DFT results

r2SCAN-D4 run on GeFBrI(CH₃) structure finished: lattice energy E_latt = 61.8 kJ/mol, molar volume = 93.5 cm³/mol
r2SCAN run on ruthenium titanium silicide (Ru₂TiSi) (Fm3̄m, #225) finished: bulk modulus B = 266 GPa
r2SCAN+rVV10 run on AcSBr (Pca2₁, #29) finished: ΔHf = -2.49 eV/atom
r2SCAN+rVV10 run on Ce(NH2)N (P21/m), (20-1) surface (remark: perhaps lowered by a distortion) finished: surface energy σ = 0.56 J/m2